{"compound": "OH-terminated α-cristobalite SiO2(101) bearing 4.9 single Si–OH groups per square nanometer", "system": "C atom (in C2F3O2; bonded to 2 O and C) of the adsorbed product of the step OH* + CF3COOH → O2CCF3* + H2O, areal coverage of 0.61 per square nanometer", "method": "PBEsol ΔSCF on r²SCAN+rVV10 geometries", "remark": "its lab check passed, but had no case like this; the product may have lower forms; less sure, as electrons probably drifted into a level that the hole pulls down", "core-level C 1s binding energy (from the vacuum level of the adsorbate-free surface, calibrated to one measured line) [eV]": 295.39}